According to harmonic transition-state theory on rev-vdW-DF2, *CH₂CH + *O → *C₂H₂ + *OH on Ru(101̄5) (remark: this method missed its lab check on barriers) has a lg(k_f/s⁻¹) at 200 °C, site-normalised, unit coverages of -0.7, a lg(k_f/s⁻¹) at 300 °C, site-normalised, unit coverages of 1.7, a lg(k_f/s⁻¹) at 400 °C, site-normalised, unit coverages of 3.5 and a log10 of the reverse rate constant in s⁻¹ at 300 °C, per site at unit coverages of -0.4.
At the harmonic transition-state theory on r²SCAN+rVV10//rev-vdW-DF2 level, CHCO(a) → CH(a) + CO(a) on the molybdenum (111) surface (remark: the same calculation in rev-vdW-DF2 missed its lab check on barriers) shows a decadic logarithm of the forward rate coefficient in s⁻¹ at 200 °C of 7.7, a decadic logarithm of the forward rate coefficient in s⁻¹ at 300 °C of 8.7, a decadic logarithm of the forward rate coefficient in s⁻¹ at 400 °C of 9.4 and a log10 of the reverse rate constant in s⁻¹ at 300 °C, per site at unit coverages of 10.2.